compound	space group	method	remark	bulk modulus [GPa]
ordered ZnGa₀.₅Al₀.₅	C2/m, monoclinic	PBEsol	-	79
K2MnF4	I4/mmm	r2SCAN	-	50
InCr₃	Pm-3n, cubic	PBEsol	doubtful: the cell is unstable against strain in DFT	209
Y3Os2Au	P4/mmm	PET-OMat-S (machine-learned potential)	-	101